First-principles data

According to r2SCAN, SrMgAl2 in Cmcm has an elastic constant (C44) of 30.5 GPa, an elastic constant (C55) of 39.2 GPa and an elastic constant (C66) of 23.9 GPa.